Calculated properties

1. AcI₃ [I4/m, no. 87]: r²SCAN calculated density 4.77 g/cm3, cohesion energy 3.64 eV atom⁻¹
2. LiSrBi [Pnma, no. 62]: GGA-PBE calculated density 5.72 g/cm3, E_compound − E_competing phases -79 meV per atom, cohesion energy 2.76 eV atom⁻¹
3. Fe₆Ga₂C [Fm3̄m, no. 225]: r²SCAN calculated density 7.74 g/cm3, cohesion energy 4.56 eV atom⁻¹, electronic density of states at the Fermi level N(EF) 0.611 per eV per atom
4. K2CoPdCl6 [P21/c]: r²SCAN+U+rVV10 calculated density 3.29 g/cm3, E_compound − E_competing phases 25 meV per atom
5. Al₂SiO₄F₂ [Cm, no. 8]: r²SCAN calculated density 3.50 g/cm3, E_compound − E_competing phases 50 meV per atom, cohesion energy 6.15 eV atom⁻¹ [experiment: Al2SiO4F2 (topaz, Pnma): density 3.52 g/cm³ (single crystal, 298 K)]
6. RbAuI₂ [I4̄2m, no. 121]: r²SCAN+rVV10 calculated density 5.60 g/cm3, cohesion energy 2.75 eV atom⁻¹
7. Ca₃CdO₄ [Cmmm, no. 65]: r²SCAN calculated density 4.55 g/cm3, E_compound − E_competing phases 1 meV per atom, cohesion energy 5.07 eV atom⁻¹
8. Na₂ZnCo₂O₅ [P3̄, no. 147]: r²SCAN calculated density 4.81 g/cm3, E_compound − E_competing phases 95 meV per atom, cohesion energy 4.23 eV atom⁻¹, electronic density of states at the Fermi level N(EF) 0.17 per eV per atom
9. MnCrO4 [P21/c]: r²SCAN calculated density 5.10 g/cm3, E_compound − E_competing phases 20 meV per atom, cohesion energy 5.09 eV atom⁻¹
10. Ni₂AlSi [Pmc2₁, no. 26]: r²SCAN calculated density 5.82 g/cm3, E_compound − E_competing phases 135 meV per atom, cohesion energy 4.84 eV atom⁻¹, electronic density of states at the Fermi level N(EF) 0.22 per eV per atom
11. Li₂Ni₂F₉ [P1, no. 1]: r²SCAN+U calculated density 3.78 g/cm3, E_compound − E_competing phases 61 meV per atom
12. CoCrS2 [R-3m]: GGA-PBE calculated density 5.04 g/cm3, E_compound − E_competing phases 282 meV per atom, cohesion energy 4.12 eV atom⁻¹, electronic density of states at the Fermi level N(EF) 0.45 per eV per atom